Calculated properties

We ran HSE on a Ca_{Mg} center in K2Mg2AsBi in P4mm (site fraction 1/8) and found that its energy of substitution is -0.47 eV.
When a (110)-oriented surface of Ta3WMn2 in P4/mmm (d_slab = 8.7 Å) is calculated with r²SCAN, the average nearest-neighbor distance is 2.580 Å, the slab thickness d between the centres of the outermost atoms is 6.732 Å and the minimum distance between any two atoms is 2.469 Å.
We ran SOGGA on a (010)-oriented surface of MnZnF4 in P21/c (d_slab = 9.6 Å) (remark: not the ground state) and found that its net spin moment is 0.83 Bohr magnetons per atom.
When a Mn_{Nb} center in fergusonite LuNbO4 (x_Mn = 25%) is calculated with r²SCAN+rVV10, the calculated maximum gap around the Fermi energy is 1.676 eV and the calculated energy gap between occupied and unoccupied states is 1.676 eV.
We ran DFT-LDA on ZrTi4Ir in C2/m (remark: doubtful: it includes the strain energy of another functional's geometry) and found that its E_form is -0.35 eV per atom.
We ran r²SCAN on a neutral S_{Se} center in ordered PbS0.5Se0.25Te0.25 in C2 (32 atoms per supercell, pure elements as reference) and found that its formation energy is 0.09 eV.
When the (100) surface of SrRuIrSi2 in I-4m2 (6.2 Å film) is calculated with HSE, the calculated electronic band gap is 0.00 eV.
We ran r²SCAN on Ta5VFeIr in Pmm2 and found that its bulk elastic modulus is 242 GPa.
When a neutral S interstitial in ZrMo3S5Te3 in P3m1 (36-atom cell) is calculated with r²SCAN+D3(BJ) (remark: doubtful), the total magnetization of the cell is 1.974 Bohr magnetons.
We ran PET-MAD-S 1.6 (machine-learned potential) on Ca2PdIn8 in P4/mmm and found that its C44 is 25.72 GPa and its Hill-averaged Poisson ratio is 0.276.
When a Hf_{La} center (site 1 of 2) in La3TiPd12 in P4/mmm (site fraction 1/6) is calculated with GAM, the energy of substitution is 0.23 eV.
We ran r²SCAN+SOC on Hf4Zr4C7N in Cm and found that its density of states within about 0.4 eV of the Fermi energy is 0.149 states/eV per atom.
When CaS2C2O6F6 in R-3 is calculated with rVV10, the effective mass of electrons is 0.91 mₑ.
We ran DFT-LDA on a neutral V_{W} center (next to 4 Ta and 4 W) in Ta2W3 in R-3m (simulation box of 35 atoms) and found that its density of states within about 0.4 eV of the Fermi energy is 0.583 states/eV per atom.
When Sc5Sb3S in P63/mcm is calculated with MACE-MPA-0 (machine-learned potential), the E_form is -1.13 eV per atom.
We ran optB86b-vdW on an Al_{Co} center in C15 TiCo2 (site fraction 1/16) (remark: doubtful: it includes the strain energy of another functional's geometry) and found that its energy of substitution is -0.44 eV.
We ran r²SCAN on NpAs2 in P4/nmm and found that its density of states within about 0.2 eV of the Fermi energy is 0.589 states/eV per atom, its spin polarisation near the Fermi level is 52.66 % and its maximum site-projected spin moment is 3.126 Bohr magnetons. Experimentally, NpAs2 (P4/nmm) has an ordered moment of 1.45 μB (single crystal, for Np, ferromagnetic phase below 18 K, moments along c, neutron diffraction).
We ran HSE on Ba2LaRuS2O4 in I4/mmm (remark: not the ground state) and found that its maximum site-projected spin moment is 1.774 Bohr magnetons.
We ran N12 on fluorite-type PtGa2 and found that its calculated electronic band gap is 0.00 eV. When it is measured, the band gap is 0 eV (CaF2 type, a metal, no gap).
We ran PET-OMAD-S (machine-learned potential) on Sc3Au2Cu in P-3m1 and found that its G_Hill is 38.46 GPa, its Young's modulus (Voigt–Reuss–Hill average) is 102.6 GPa, its C11 is 165.8 GPa, its C12 is 78.56 GPa, its C13 is 68.68 GPa and its C33 is 165.6 GPa.
When H4FeNBr3 in P63 is calculated with HSE (remark: doubtful), the calculated maximum gap around the Fermi energy is 2.856 eV.
When a (010)-oriented surface of Sr3In4Ga2 in C2/m (d_slab = 9.7 Å) is calculated with r²SCAN, the density of states within about 0.2 eV of the Fermi energy is 0.605 states/eV per atom.
When Mo substituting for Ta in Bi3TaO7 in C2221 (1 in 4) is calculated with SOGGA (remark: doubtful: differences from other cells or methods may come from unequal k-meshes, smearings or other settings), the maximum site-projected spin moment is 0.700 Bohr magnetons.
We ran GGA-PBEsol on a slab model of the (001) surface of CsHg2GaSe4 (~9 Å thick, indexed on the ordered crystal's axes, outermost Hg replaced by Cu) and found that its CBM depth below vacuum is 5.43 eV.